monoclinic MoW2Zr (space group P2/m), at 10 GPa by MACE-MPA-0 (machine-learned potential) → V/N 17 Å³/atom
rhombohedral BInP2 (space group R3m), at 6 GPa by DFT (PBEsol) → V/N 17 Å³/atom